Simulation summary

ScZn2Al2 (No. 139) by r2SCAN => elastic modulus c11 151 GPa, elastic modulus c12 64.6 GPa, elastic modulus c13 52.9 GPa, elastic modulus c33 182 GPa, elastic modulus c44 56.8 GPa, elastic modulus c66 65.5 GPa
Ag4TeS4 (No. 87) by r2SCAN => elastic modulus c11 67.3 GPa, elastic modulus c12 54.1 GPa, elastic modulus c13 50.9 GPa, elastic modulus c33 53.0 GPa, elastic modulus c44 1.5 GPa, elastic modulus c66 27.7 GPa
Fe2TiO4 (iron orthotitanate) (No. 15) by r²SCAN+U => elastic modulus c46 5.8 GPa
NdCoAl4 (Pmma) by r2SCAN => elastic modulus c44 89.9 GPa, elastic modulus c55 57.9 GPa, elastic modulus c66 94.8 GPa
Sr3IrO6 (No. 1) by r2SCAN => elastic modulus c11 162 GPa, elastic modulus c12 85.2 GPa, elastic modulus c13 73.3 GPa, elastic modulus c22 140 GPa, elastic modulus c23 69.9 GPa, elastic modulus c33 169 GPa
CaPd4Sb2 (No. 136) by r2SCAN => elastic modulus c11 125 GPa, elastic modulus c12 96.2 GPa, elastic modulus c13 99.8 GPa, elastic modulus c33 176 GPa, elastic modulus c44 42.9 GPa, elastic modulus c66 41.0 GPa
Sr4NiO6 (No. 167) by r²SCAN+U => elastic modulus c11 176 GPa, elastic modulus c12 65.0 GPa, elastic modulus c13 54.6 GPa, elastic modulus c33 224 GPa, elastic modulus c44 55.4 GPa, elastic modulus c14 2.2 GPa
Ba3ScP3 (No. 62) by r²SCAN+rVV10 => elastic modulus c44 26.0 GPa, elastic modulus c55 21.5 GPa, elastic modulus c66 15.4 GPa
Hf6Ru7Ga16 (No. 225) by r2SCAN => elastic modulus c11 196 GPa, elastic modulus c12 135 GPa, elastic modulus c44 97.5 GPa
Zr6SiAs2 (No. 189) by r2SCAN => elastic modulus c11 234 GPa, elastic modulus c12 97.8 GPa, elastic modulus c13 80.2 GPa, elastic modulus c33 219 GPa, elastic modulus c44 83.6 GPa
KBaFeO3 (No. 64) by r²SCAN+U => elastic modulus c11 107 GPa, elastic modulus c12 33.7 GPa, elastic modulus c13 35.2 GPa, elastic modulus c22 94.5 GPa, elastic modulus c23 41.2 GPa, elastic modulus c33 104 GPa
CuCrZrS4 (Cm) by r2SCAN => elastic modulus c46 -0.7 GPa